First-principles data

compound	system	theory	remark	initial-state O 1s core-level binding energy shift relative to the O average in the defect-free film [eV]	initial-state chemical shift of the O 1s XPS binding energy from the same atom's defect-free value [eV]
indium gallium oxide (amorphous, 1 In per 5 Ga)	O atom (bonded to 3 Ga; 2.68 Å from the defect) at interstitial H (charge -1; as H on metal; nearest metals Ga at 1.5 Å, In at 2.2 Å, Ga at 2.7 Å, Ga at 3.1 Å and Ga at 3.2 Å)	r2SCAN	not checked against measurements; a learned potential made the glass; usually not the lowest form at this charge; without the cell's charged background, about 0.2 eV higher per unit of positive charge; with the core hole its sign may differ	0.17	-0.07
amorphous In-Ga-Zn-O (In:Ga:Zn = 1:1:4)	O atom (bonded to 1 In and 2 Zn; to 1 In and 3 Zn without the defect; 2.88 Å from the defect) at an O vacancy holding one H (charge -1; as H on metal; the missing O was bonded to 1 In and 3 Zn; nearest metals Zn at 1.7 Å, Zn at 1.9 Å, Zn at 2.0 Å, In at 2.4 Å and Zn at 3.6 Å)	r2SCAN	not checked against measurements; a learned potential made the glass; it may ionize in a larger cell; metals trap two of the electrons, and in HSE06 such forms are almost never as stable as charge +1; includes a lasting rearrangement of the glass; without the cell's charged background, about 0.2 eV higher per unit of positive charge; with the core hole its sign may differ	-0.40	-0.59
indium zinc oxide (amorphous, 5 In per 1 Zn)	O atom (bonded to 3 In and 1 Zn; 2.86 Å from the defect) at interstitial H (charge -1; as a hydroxyl; nearest metals Zn at 2.5 Å, In at 2.6 Å, In at 2.6 Å, In at 2.7 Å and In at 3.1 Å)	r2SCAN	not checked against measurements; a learned potential made the glass; it may ionize in a larger cell; metals trap two of the electrons, and in HSE06 such forms are almost never as stable as charge +1; includes a lasting rearrangement of the glass; without the cell's charged background, about 0.2 eV higher per unit of positive charge; with the core hole its sign may differ	-0.16	-0.35
amorphous In-Ga-Zn-O (In:Ga:Zn = 2:3:1)	O atom (bonded to 2 In, 1 Ga and 1 Zn; 2.79 Å from the defect) at interstitial H (charge +1; as a hydroxyl; nearest metals Ga at 2.3 Å, Ga at 2.6 Å, In at 2.6 Å, In at 3.0 Å and Ga at 3.0 Å)	r2SCAN	not checked against measurements; a learned potential made the glass; without the cell's charged background, about 0.2 eV higher per unit of positive charge; with the core hole its sign may differ	0.00	-0.07
gallium zinc oxide (amorphous, 2 Ga per 1 Zn)	O atom (bonded to 3 Ga; 3.67 Å from the defect) at an O vacancy (charge +2; the missing O was bonded to 3 Ga; nearest metals Ga at 1.7 Å, Ga at 1.9 Å, Ga at 2.5 Å, Ga at 3.3 Å and Zn at 3.3 Å)	r2SCAN	not checked against measurements; a learned potential made the glass; includes a lasting rearrangement of the glass; without the cell's charged background, about 0.2 eV higher per unit of positive charge; with the core hole its sign may differ	-0.61	-0.10
amorphous In-Ga oxide (In:Ga = 1:1)	O atom (bonded to 3 In and 1 Ga; 2.69 Å from the defect) at an O vacancy holding two H (charge +2; as one H on metal and a hydroxyl; the missing O was bonded to 2 In and 1 Ga; nearest metals Ga at 1.8 Å, In at 2.3 Å, In at 2.9 Å, In at 3.7 Å and Ga at 3.7 Å)	r2SCAN	not checked against measurements; a learned potential made the glass; without the cell's charged background, about 0.2 eV higher per unit of positive charge; with the core hole its sign may differ	1.02	0.46
amorphous In-Ga oxide (In:Ga = 2:1)	O atom (bonded to 1 In and 2 Ga; to 2 In and 2 Ga without the defect; 3.68 Å from the defect) at an O vacancy holding two H (charge +2; as one H on metal and a hydroxyl; the missing O was bonded to 1 In and 2 Ga; nearest metals Ga at 1.8 Å, Ga at 2.0 Å, In at 2.6 Å, In at 3.3 Å and In at 3.3 Å)	r2SCAN	not checked against measurements; a learned potential made the glass; includes a lasting rearrangement of the glass; without the cell's charged background, about 0.2 eV higher per unit of positive charge; with the core hole its sign may differ	-0.52	-0.29
gallium zinc oxide (amorphous, 5 Ga per 1 Zn)	O atom (bonded to 2 Ga; to 3 Ga without the defect; 3.72 Å from the defect) at an O vacancy (charge +2; the missing O was bonded to 3 Ga; nearest metals Ga at 2.0 Å, Ga at 2.2 Å, Ga at 2.2 Å, Ga at 3.1 Å and Ga at 3.6 Å)	r2SCAN	not checked against measurements; a learned potential made the glass; without the cell's charged background, about 0.2 eV higher per unit of positive charge; with the core hole its sign may differ	-0.63	-0.58
gallium zinc oxide (amorphous, 1 Ga per 5 Zn)	O atom (bonded to 1 Ga and 2 Zn; 2.92 Å from the defect) at an O vacancy holding two H (charge 0; as two H on metals; the missing O was bonded to 4 Zn; nearest metals Zn at 1.6 Å, Zn at 2.1 Å, Zn at 2.1 Å, Zn at 2.7 Å and Zn at 3.5 Å)	r2SCAN	not checked against measurements; a learned potential made the glass; includes a lasting rearrangement of the glass; with the core hole its sign may differ	-0.05	0.17
amorphous In-Ga-Zn-O (In:Ga:Zn = 2:1:2)	O atom (bonded to 2 In and 1 Zn; 3.44 Å from the defect) at interstitial H (charge +1; as a hydroxyl; nearest metals Zn at 2.5 Å, In at 2.6 Å, In at 2.7 Å, Zn at 2.9 Å and In at 3.1 Å)	r2SCAN	not checked against measurements; a learned potential made the glass; without the cell's charged background, about 0.2 eV higher per unit of positive charge; with the core hole its sign may differ	-0.48	0.06
amorphous Ga-Zn oxide (Ga:Zn = 1:2)	O atom (bonded to 2 Ga and 2 Zn; 2.92 Å from the defect) at an O vacancy holding one H (charge +1; as H on metal; the missing O was bonded to 1 Ga and 2 Zn; nearest metals Ga at 1.7 Å, Zn at 1.9 Å, Zn at 3.3 Å, Zn at 3.3 Å and Ga at 3.3 Å)	r2SCAN	not checked against measurements; a learned potential made the glass; without the cell's charged background, about 0.2 eV higher per unit of positive charge; with the core hole its sign may differ	0.17	0.12
amorphous In-Ga-Zn-O (In:Ga:Zn = 1:4:1)	O atom (bonded to 2 Ga and 2 Zn; to 3 Ga without the defect; 1.74 Å from the defect) at an O vacancy (charge +2; the missing O was bonded to 1 In, 1 Ga and 1 Zn; nearest metals Ga at 2.0 Å, Zn at 2.3 Å, In at 2.8 Å, Ga at 3.1 Å and Zn at 3.1 Å)	r2SCAN	not checked against measurements; a learned potential made the glass; includes a lasting rearrangement of the glass; without the cell's charged background, about 0.2 eV higher per unit of positive charge; with the core hole its sign may differ	-0.57	-0.54
Ga2O3 (amorphous)	O atom (bonded to 3 Ga; 2.85 Å from the defect) at interstitial H (charge -1; as a hydroxyl; nearest metals Ga at 2.4 Å, Ga at 2.5 Å, Ga at 2.7 Å, Ga at 3.3 Å and Ga at 3.3 Å)	r2SCAN	not checked against measurements; a learned potential made the glass; metals trap two of the electrons; includes a lasting rearrangement of the glass; without the cell's charged background, about 0.2 eV higher per unit of positive charge; with the core hole its sign may differ	0.21	-0.44
indium gallium oxide (amorphous, 1 In per 2 Ga)	O atom (bonded to 2 In and 1 Ga; 3.10 Å from the defect) at an O vacancy (charge +2; the missing O was bonded to 3 Ga; nearest metals Ga at 2.1 Å, Ga at 2.4 Å, Ga at 2.5 Å, In at 3.2 Å and Ga at 3.3 Å)	r2SCAN	not checked against measurements; a learned potential made the glass; without the cell's charged background, about 0.2 eV higher per unit of positive charge; with the core hole its sign may differ	-0.28	0.30
amorphous In-Ga-Zn-O (In:Ga:Zn = 4:1:1)	O atom (bonded to 1 In and 3 Zn; 3.06 Å from the defect) at interstitial H (charge -1; as H on metal; nearest metals Zn at 1.7 Å, In at 1.9 Å, In at 3.1 Å, Zn at 3.2 Å and In at 3.2 Å)	r2SCAN	not checked against measurements; a learned potential made the glass; usually not the lowest form at this charge; without the cell's charged background, about 0.2 eV higher per unit of positive charge; with the core hole its sign may differ	-0.11	-0.01
amorphous In-Ga-Zn-O (In:Ga:Zn = 1:1:2)	O atom (bonded to 2 In and 2 Zn; 3.98 Å from the defect) at interstitial H (charge +1; as a hydroxyl; nearest metals Ga at 2.4 Å, Zn at 2.5 Å, Ga at 2.7 Å, Zn at 2.8 Å and In at 2.9 Å)	r2SCAN	not checked against measurements; a learned potential made the glass; without the cell's charged background, about 0.2 eV higher per unit of positive charge; with the core hole its sign may differ	-0.02	0.16